As2 Co1 Cr1 (P3̄m1, trigonal) by r²SCAN → interband ε2 (0.5 eV) 26, interband ε2 (0.75 eV) 24, interband ε2 (1 eV) 21, interband ε2 (1.25 eV) 18, interband ε2 (1.5 eV) 16, interband ε2 (2 eV) 15